Fe4PtNi3 (space group P4/mmm, No. 123)
functional: EAM (force field)
V/N: 11.5 Å^3/atom